Compound & System & Functional & QTAIM charge of the reacting Ru atom at the transition state [e] & QTAIM charge of the reacting O atom at the transition state [e] & QTAIM charge of the reacting Al atom at the transition state [e] & QTAIM charge of the reacting C atom at the transition state [e] \\
\hline
bare Ru(0001) & reaction [C2H3O2]* + AlMe3 → Me* + [C2H3O2]AlMe2* (AlMe3 = trimethylaluminium) at a full inhibitor layer of acetic acid (bound by AcOH → C2H3O2* + ½ H2; 7.6 per nm²), 1.57 nm² cell & r²SCAN+rVV10 & 0.21 & -1.21 & 2.41 & -0.76 \\